MgScIrRh in #216
functional: SevenNet-l3i5 (machine-learned potential)
remark: without LO-TO splitting
highest-frequency Γ mode without LO–TO splitting: 265 1/cm

Sc2ZrN3 in Immm
functional: GGA-PBEsol
remark: without LO-TO splitting
highest-frequency Γ mode without LO–TO splitting: 556 1/cm

Mg2SO in Cmmm
functional: r2SCAN+D3(BJ)-ATM
remark: without LO-TO splitting
highest-frequency Γ mode without LO–TO splitting: 556 1/cm

KLuO2 in P63/mmc
functional: r2SCAN+D3(BJ)-ATM
remark: without LO-TO splitting
highest-frequency Γ mode without LO–TO splitting: 516 1/cm

ZrPt2S2Te4 in #156, at 1 GPa
functional: rVV10
remark: without LO-TO splitting
highest-frequency Γ mode without LO–TO splitting: 279 1/cm

Heusler Zr2TiAl
functional: GGA-PBEsol
remark: without LO-TO splitting
highest-frequency Γ mode without LO–TO splitting: 276 1/cm

Ga5AlN5As in #156
functional: GGA-PBEsol
remark: without LO-TO splitting
highest-frequency Γ mode without LO–TO splitting: 711 1/cm

MnNiPdSe6 in P312
functional: rVV10
remark: not the ground state; without LO-TO splitting
highest-frequency Γ mode without LO–TO splitting: 246 1/cm

NaMgAsO4 in #82
functional: MACE-MPA-0 (machine-learned potential)
remark: without LO-TO splitting
highest-frequency Γ mode without LO–TO splitting: 805 1/cm

CaNiO2 in Cmcm
functional: GGA-PBEsol
remark: without LO-TO splitting
highest-frequency Γ mode without LO–TO splitting: 726 1/cm

ZrAuAl in P63mc
functional: PET-OMat-S (machine-learned potential)
remark: without LO-TO splitting
highest-frequency Γ mode without LO–TO splitting: 300 1/cm

RuPtO4 in #65, at 6 GPa
functional: HSE06
remark: without LO-TO splitting
highest-frequency Γ mode without LO–TO splitting: 806 1/cm